| Compound | Case | Functional | Remark | Isotropic Mo-95 hyperfine coupling constant of the atom with the largest spin density, charge state -2 [MHz] |
|---|---|---|---|---|
| S vacancy near the interface of amorphous SiO2 on monolayer MoS2 | 1.5 Å deep in single-layer MoS2 (interface 1), Mo-coordinated site, CN = 3 | HSE06+D3(BJ) | one site in one model; this method missed its lab check | 35.4 |